Calculated properties

Task: estimate the r²SCAN result for an O atom (bonded to 1 In, 1 Ga and 1 Zn; 2.81 Å from the defect) at an O vacancy holding one H (charge -1; as H on metal; the missing O was bonded to 2 In and 1 Ga; nearest metals Ga at 1.7 Å, In at 2.6 Å, Ga at 3.2 Å, Zn at 3.3 Å and In at 3.5 Å) in InGaZnO4 (amorphous, low density, 4.75 g/cm³) (remark: such values missed their lab check; a learned potential made the glass; it may ionize in a larger cell; metals trap two of the electrons, and in HSE06 such forms are almost never as stable as charge +1).
Answer: electric quadrupole coupling constant C_Q of the O-17 nucleus 5.38 MHz and EFG asymmetry parameter η 0.13